Calculated properties

r2SCAN+D3(BJ) run on (100)-oriented ZrIn₂Al surface [I4/mmm, tetragonal], d_slab = 10.3 Å (remark: doubtful) finished: density of states within about 0.2 eV of the Fermi energy = 0.542 states/eV per atom
r²SCAN run on MgZn7S5Se3 [P3m1], neutral S-on-Se antisite (site 3 of 3), 48-atom cell finished: computed largest spacing between adjacent energy levels near the Fermi level = 2.115 eV, computed energy gap between occupied and unoccupied states = 2.115 eV
GGA-PBEsol run on Mg₈Ag₂In [Imm2, orthorhombic], Ga_In center, 1/4 substitution finished: substitutional energy = -0.20 eV
GGA-PBEsol run on Ca₅Mg [P4/mmm, tetragonal] finished: density of states within about 0.2 eV of the Fermi energy = 1.221 states/eV per atom, G_VRH = 8.72 GPa, isotropic Young's modulus in the Voigt–Reuss–Hill (VRH) scheme = 22.83 GPa, second-order elastic constant C11 = 32.72 GPa, second-order elastic constant C12 = 9.38 GPa, second-order elastic constant C13 = 18.56 GPa
GGA-PBEsol run on Ti₄C₃Bi [R3̄m, rhombohedral], neutral V_Bi center, simulation box of 32 atoms (remark: doubtful: the average over energy may be far from the value at the Fermi level itself, and can even change the other way) finished: density of states within about 0.4 eV of the Fermi energy = 0.543 states/eV per atom
r2SCAN+D3(BJ) run on MgTiTa₂O₈ [C2, monoclinic], Al_Ti center, 1/4 substitution (remark: doubtful: it includes the strain energy of another functional's geometry) finished: substitutional energy = 3.05 eV
HISS run on Pt2ZnGa2 [P4/mbm], (100) surface, 6.9 Å film (remark: doubtful: it includes the strain energy of another functional's geometry) finished: specific surface energy = 1.67 J/m2
v2-sregTM run on Sc8SiAs3Te4 [R-3m], neutral As-on-Sc antisite (next to 3 As and 3 Te), 32-atom cell finished: density of states within about 0.4 eV of the Fermi energy = 0.380 states/eV per atom
GGA-PBEsol run on ZrTiCu, (110) film, about 9 Å thick, with Li for the outermost Cu finished: avg. NN distance rNN = 2.730 Å, distance between the outermost atomic planes = 9.145 Å, substituent–host nearest-neighbor distance in the film = 3.058 Å
r²SCAN run on AgInSe2 [R-3m], (11-20) surface, 7.9 Å film finished: specific surface energy = 0.36 J/m2
WC run on ordered PtSe₀.₁₂₅S₀.₈₇₅ [P1, triclinic] (remark: doubtful: the gap is so narrow that the bands may be crossed or inverted) finished: computed energy band gap = 0.13 eV
r²SCAN run on (112̄0)-oriented RbEuS₂ surface [R3̄m, rhombohedral], d_slab = 4.1 Å finished: ionisation energy = 4.77 eV
r²SCAN run on ullmannite-type IrSbSe [P213] finished: median of the energy distribution of optical transitions = 3.723 eV
HSE06 run on orthorhombic ZnSiN2 [Pna21], Sb substituting for Zn, 1 in 8 finished: a = 5.280 Å, lattice constant b = 6.377 Å, cell length c = 5.083 Å, mean distance between the dopant and its 4 nearest neighbours = 2.358 Å, volumetric strain based on volume per atom = 3.904 %
PET-OMat-S (machine-learned potential) run on C15 NbCr₂ [Fd3̄m, cubic], Ru_Cr center, 1/16 substitution finished: substitutional energy = -0.02 eV
PET-MAD-S 1.6+D3(BJ) (machine-learned potential) run on ordered Mg₀.₄Cd₀.₆Se₀.₄Te₀.₆ [Imm2, orthorhombic] finished: heat of formation = -0.84 eV/atom